Simulation summary

At the PBEsol level, L12 Fe3Ga (space group Pm-3m) (+1% uniaxial strain along [110]) shows a density of electronic states g(E) within roughly 0.2 eV on either side of the Fermi level of 0.481 states/eV per atom, an average Fermi velocity of 2.804 10⁵ m/s, a spin polarization near E_F of -25.23 %, a maximum site-projected spin moment of 2.391 μ_B, a strain energy of 0.432 meV atom⁻¹ and a stress along the uniaxial loading direction (positive for tension) of 1.238 GPa. In the lab, unstrained Fe3Ga (Fm-3m) shows an ordered moment of 2.18 μB (for Fe, 298 K, site D).
At the r2SCAN level, SnCrSrBaO6 (space group F-43m) (+3% (001) biaxial strain, out-of-plane dimension fixed) shows a density of electronic states g(E) within roughly 0.2 eV on either side of the Fermi level of 0.433 states/eV per atom, a spin polarization near E_F of 99.97 %, a maximum site-projected spin moment of 2.159 μ_B, a strain energy of 23.50 meV atom⁻¹ and a mean biaxial stress (tension positive) of 9.682 GPa.
According to r²SCAN-L, GaPt (space group R-3m) has a density of electronic states g(E) within roughly 0.2 eV on either side of the Fermi level of 0.338 states/eV per atom and an average Fermi velocity of 8.872 10⁵ m/s.
According to SG4, InZr2C MAX phase has a density of electronic states g(E) within roughly 0.2 eV on either side of the Fermi level of 0.279 states/eV per atom.
According to MS-PBEl, Pt5Rh2 (space group C2/m) (-1% uniaxial strain parallel to [100]) has a density of electronic states g(E) within roughly 0.2 eV on either side of the Fermi level of 1.754 states/eV per atom.
At the PBEsol level, CaMoMnP2 (space group I-4m2) (on the lattice of CaCrMnP2) shows a density of electronic states g(E) within roughly 0.2 eV on either side of the Fermi level of 0.683 states/eV per atom, a spin polarization near E_F of -3.63 % and a maximum site-projected spin moment of 2.088 μ_B.
At the r²SCAN+rVV10 level, NbMn2Te6 (space group C2/m) (+0.8% biaxial strain in the (010) plane) shows a density of electronic states g(E) within roughly 0.2 eV on either side of the Fermi level of 0.595 states/eV per atom, a spin polarization near E_F of 5.69 % and a maximum site-projected spin moment of 3.375 μ_B.
At the LDA level, AlNiLa (space group P-6m2) shows a density of electronic states g(E) within roughly 0.2 eV on either side of the Fermi level of 0.953 states/eV per atom and an average Fermi velocity of 3.532 10⁵ m/s.
According to WC, Pt3Ni (space group P4/mmm) (+0.8% uniaxial strain along [001]) has a density of electronic states g(E) within roughly 0.2 eV on either side of the Fermi level of 1.515 states/eV per atom, an average Fermi velocity of 3.278 10⁵ m/s, a spin polarization near E_F of -18.42 % and a maximum site-projected spin moment of 0.724 μ_B.
According to PBEsol, Zr2AuGa3 (space group R-3m) (+2.4% biaxial strain in the (11-20) plane) has a density of electronic states g(E) within roughly 0.2 eV on either side of the Fermi level of 0.538 states/eV per atom, a strain energy of 15.20 meV atom⁻¹ and a mean biaxial stress (tension positive) of 5.809 GPa.
At the PBEsol level, Bi2NiMn6 (space group P-62m) shows a density of electronic states g(E) within roughly 0.2 eV on either side of the Fermi level of 0.608 states/eV per atom and a maximum site-projected spin moment of 3.303 μ_B.
At the HSE06 level, Pt5MgP (space group P4/mmm) shows a density of electronic states g(E) within roughly 0.2 eV on either side of the Fermi level of 0.286 states/eV per atom.